Simulation summary

* Al in place of Ge or Si at the interface of Si0.5Ge0.5 on Si(001), 0.84×10¹⁴ per cm²: r2SCAN meta-GGA (remark: the alloy is an ordered stand-in) ΔE_seg (bulk Si → interface) -0.30 eV, ΔE_seg (Si0.5Ge0.5 bulk → interface) 0.08 eV
* Ag3Sn–AlN (10-10) interface: r²SCAN with HSE06 band edges (remark: this method failed its lab check) Schottky barrier height for electrons 2.91 eV, Schottky barrier height for holes 2.70 eV
* hexagonal HfB2 (0001)/trigonal Pr2O2Se (0001) interface: r²SCAN+rVV10 shortest interatomic distance across the interface 2.13 Å, interfacial dipole shift 2.57 eV
* cubic AlAs (111)A/cubic CdS (111)B interface, fit 3: r²SCAN+rVV10 interfacial separation energy per unit area 2.19 J/m², shortest interatomic distance across the interface 2.29 Å, potential step due to the interface dipole -0.43 eV